transition-state theory on optB88-vdW//r²SCAN+rVV10 gives ZrCl4 adsorbed on amorphous Si3N4 with 4.3 NH2 and 4.3 NH per nm² (1.16 nm² cell) (remark: not checked against measurements; one patch of a glass that a learned potential made; the slab has a lower form) a Arrhenius activation energy of molecular desorption (250 °C) of 1.93 eV, a log10 of the rate constant of molecular desorption in s⁻¹ (150 °C) of -5.2, a log10 of the rate constant of molecular desorption in s⁻¹ (250 °C) of -0.8, a log10 of the rate constant of molecular desorption in s⁻¹ (350 °C) of 2.2 and a log10 of the rate constant of molecular desorption in s⁻¹ (450 °C) of 4.3. transition-state theory on ωB97M-V//r²SCAN+rVV10 gives MoO2Cl2 adsorbed on a full inhibitor layer of butyl(dimethylamino)dimethylsilane (bound by SiMe2(nBu)(NMe2) + H* → SiC6H15* + C2H7N; 2.1 per nm²), less one molecule per cell, on a-SiO2 slab with 4.1 surface OH per nm² (A = 1.45 nm² per cell) (remark: not checked against measurements; one patch of a glass that a learned potential made; the slab has a lower form; with estimated vibrations) a Arrhenius activation energy of molecular desorption (400 °C) of 0.53 eV, a log10 of the rate constant of molecular desorption in s⁻¹ (250 °C) of 11.3, a log10 of the rate constant of molecular desorption in s⁻¹ (400 °C) of 12.5 and a log10 of the rate constant of molecular desorption in s⁻¹ (550 °C) of 13.2. transition-state theory on rev-vdW-DF2//r²SCAN+rVV10 gives SiCl4 adsorbed on amorphous Al2O3 with 7.2 OH per nm² (1.11 nm² cell) (remark: not checked against measurements; includes a surface proton's move; one patch of a glass that a learned potential made; the slab has a lower form) a Arrhenius activation energy of molecular desorption (250 °C) of 0.53 eV, a log10 of the rate constant of molecular desorption in s⁻¹ (150 °C) of 10.5, a log10 of the rate constant of molecular desorption in s⁻¹ (250 °C) of 11.8, a log10 of the rate constant of molecular desorption in s⁻¹ (350 °C) of 12.6 and a log10 of the rate constant of molecular desorption in s⁻¹ (450 °C) of 13.2.